DFT results

We ran PBEsol on monoclinic MoAlB (space group C2/c) and found that its average DOS within approximately ±0.4 eV of the Fermi level is 0.235 states/eV per atom.
When a V_Ge[0] center (site 7 of 9) in rhombohedral SnGe9 (space group R3m) (30 atoms per supercell) is calculated with PBEsol, the average DOS within approximately ±0.4 eV of the Fermi level is 0.236 states/eV per atom.
When orthorhombic WHf2VO8 (space group C222) is calculated with TPSS, the average DOS within approximately ±0.4 eV of the Fermi level is 0.433 states/eV per atom, the electron spin polarization in an energy window around E_F is 80.34 % and the max. atomic spin moment m_s is 2.012 μ_B.
We ran PBE on a V_Mg[0] center in hexagonal Li11Mg (space group P-6m2) (48 atoms per supercell) and found that its average DOS within approximately ±0.4 eV of the Fermi level is 0.445 states/eV per atom.